KS<sub>2</sub>Zr (space group No. 166); r²SCAN+rVV10; magnetization M: 0.00 μB/atom